First-principles data

r2SCAN predicts that the Sc_{Hf}–Ca_{Hf} center in monoclinic hafnium oxide has a metastable transition level ε(3−/2−) measured from the VBM of 0.68 eV.
HSE06 gives the La_{Zr}–C_{O} center in m-zirconia a metastable transition level ε(3+/4+) measured from the VBM of 2.17 eV, a metastable transition level ε(3+/4+) measured down from the CBM of 3.04 eV, a metastable transition level ε(2+/3+) measured from the VBM of 3.12 eV, a metastable transition level ε(2+/3+) measured down from the CBM of 2.09 eV, a metastable transition level ε(+/2+) measured from the VBM of 2.95 eV and a metastable transition level ε(+/2+) measured down from the CBM of 2.25 eV.